Simulation summary

crystal & symmetry & theory & formation energy [eV/atom] \\
\hline
CdZn3O4 & P63mc & r²SCAN & -1.51 \\